{"compound": "Cs2LiHfSb2", "space_group": "No. 72", "system": "121Sb Mössbauer effect", "method": "r²SCAN+rVV10", "isomer shift at Sb nuclei (InSb standard) [mm/s]": 1.30, "Sb quadrupole interaction eQV_zz [mm/s]": -5.37, "antimony electric field gradient (Vzz) [×10²¹ V/m²]": 12.2, "asymmetry parameter η of the Sb EFG tensor": 0.26}
{"compound": "Tb4Sb3", "space_group": "No. 220", "system": "121Sb Mössbauer effect", "method": "r²SCAN+rVV10", "isomer shift at Sb nuclei (InSb standard) [mm/s]": 1.67, "Sb quadrupole interaction eQV_zz [mm/s]": -3.60, "antimony electric field gradient (Vzz) [×10²¹ V/m²]": 8.21, "asymmetry parameter η of the Sb EFG tensor": 0.00}
{"compound": "TlGeSbSe3", "space_group": "P21/m", "system": "121Sb Mössbauer spectrum", "method": "r²SCAN+rVV10", "isomer shift at Sb nuclei (InSb standard) [mm/s]": -7.85, "Sb quadrupole interaction eQV_zz [mm/s]": 1.34, "antimony electric field gradient (Vzz) [×10²¹ V/m²]": -3.06, "asymmetry parameter η of the Sb EFG tensor": 0.77}
{"compound": "LaSbOSe2", "space_group": "No. 129", "system": "121Sb Mössbauer effect", "method": "r²SCAN+rVV10", "isomer shift at Sb nuclei (InSb standard) [mm/s]": -5.65, "Sb quadrupole interaction eQV_zz [mm/s]": 7.32, "antimony electric field gradient (Vzz) [×10²¹ V/m²]": -16.7, "asymmetry parameter η of the Sb EFG tensor": 0.00}
{"compound": "Hg3SbI3", "space_group": "Pm", "system": "121Sb Mössbauer spectrum", "method": "r²SCAN+rVV10", "isomer shift at Sb nuclei (InSb standard) [mm/s]": -0.27, "Sb quadrupole interaction eQV_zz [mm/s]": 3.85, "antimony electric field gradient (Vzz) [×10²¹ V/m²]": 8.78, "asymmetry parameter η of the Sb EFG tensor": 0.99}
{"compound": "Ag3Sb", "space_group": "Pmm2", "system": "121Sb Mössbauer spectrum", "method": "r²SCAN", "isomer shift at Sb nuclei (InSb standard) [mm/s]": -2.56, "Sb quadrupole interaction eQV_zz [mm/s]": -5.07, "antimony electric field gradient (Vzz) [×10²¹ V/m²]": 11.6, "asymmetry parameter η of the Sb EFG tensor": 0.78}
{"compound": "Ba3Sb2O6", "space_group": "No. 12", "system": "121Sb Mössbauer effect", "method": "r²SCAN", "isomer shift at Sb nuclei (InSb standard) [mm/s]": -2.06, "Sb quadrupole interaction eQV_zz [mm/s]": 14.99, "antimony electric field gradient (Vzz) [×10²¹ V/m²]": -34.2, "asymmetry parameter η of the Sb EFG tensor": 0.03}
{"compound": "Mg2InSb2", "space_group": "No. 164", "system": "121Sb Mössbauer effect", "method": "r²SCAN+rVV10", "isomer shift at Sb nuclei (InSb standard) [mm/s]": 0.54, "Sb quadrupole interaction eQV_zz [mm/s]": -1.73, "antimony electric field gradient (Vzz) [×10²¹ V/m²]": 3.95, "asymmetry parameter η of the Sb EFG tensor": 0.00}
{"compound": "Sn3SbSe6", "space_group": "No. 11", "system": "121Sb Mössbauer effect", "method": "r²SCAN+rVV10", "isomer shift at Sb nuclei (InSb standard) [mm/s]": -7.05, "Sb quadrupole interaction eQV_zz [mm/s]": -1.18, "antimony electric field gradient (Vzz) [×10²¹ V/m²]": 2.70, "asymmetry parameter η of the Sb EFG tensor": 0.80}
{"compound": "Ba5Sb", "space_group": "No. 123", "system": "121Sb Mössbauer effect", "method": "r²SCAN", "isomer shift at Sb nuclei (InSb standard) [mm/s]": 1.00, "Sb quadrupole interaction eQV_zz [mm/s]": -4.15, "antimony electric field gradient (Vzz) [×10²¹ V/m²]": 9.46, "asymmetry parameter η of the Sb EFG tensor": 0.00}
{"compound": "Hf5CuSb3", "space_group": "No. 193", "system": "121Sb Mössbauer effect", "method": "r²SCAN", "isomer shift at Sb nuclei (InSb standard) [mm/s]": 2.19, "Sb quadrupole interaction eQV_zz [mm/s]": 1.66, "antimony electric field gradient (Vzz) [×10²¹ V/m²]": -3.78, "asymmetry parameter η of the Sb EFG tensor": 0.90}
{"compound": "CsCuSbSe3", "space_group": "No. 11", "system": "121Sb Mössbauer effect", "method": "r²SCAN+rVV10", "isomer shift at Sb nuclei (InSb standard) [mm/s]": -6.08, "Sb quadrupole interaction eQV_zz [mm/s]": 0.52, "antimony electric field gradient (Vzz) [×10²¹ V/m²]": -1.20, "asymmetry parameter η of the Sb EFG tensor": 0.70}
{"compound": "Na3Bi2SbS6", "space_group": "C2/m", "system": "121Sb Mössbauer spectrum", "method": "r²SCAN", "isomer shift at Sb nuclei (InSb standard) [mm/s]": -9.20, "Sb quadrupole interaction eQV_zz [mm/s]": -0.60, "antimony electric field gradient (Vzz) [×10²¹ V/m²]": 1.38, "asymmetry parameter η of the Sb EFG tensor": 0.48}
{"compound": "LaSbO", "space_group": "No. 12", "system": "121Sb Mössbauer effect", "method": "r²SCAN", "isomer shift at Sb nuclei (InSb standard) [mm/s]": -1.43, "Sb quadrupole interaction eQV_zz [mm/s]": 15.89, "antimony electric field gradient (Vzz) [×10²¹ V/m²]": -36.2, "asymmetry parameter η of the Sb EFG tensor": 0.03}
{"compound": "ScPd4Sb", "space_group": "No. 12", "system": "121Sb Mössbauer effect", "method": "r²SCAN", "isomer shift at Sb nuclei (InSb standard) [mm/s]": 2.08, "Sb quadrupole interaction eQV_zz [mm/s]": 4.90, "antimony electric field gradient (Vzz) [×10²¹ V/m²]": -11.2, "asymmetry parameter η of the Sb EFG tensor": 0.73}
{"compound": "KMnSb", "space_group": "No. 129", "system": "121Sb Mössbauer effect", "method": "r²SCAN+rVV10", "isomer shift at Sb nuclei (InSb standard) [mm/s]": 1.39, "Sb quadrupole interaction eQV_zz [mm/s]": 0.16, "antimony electric field gradient (Vzz) [×10²¹ V/m²]": -0.37, "asymmetry parameter η of the Sb EFG tensor": 0.00}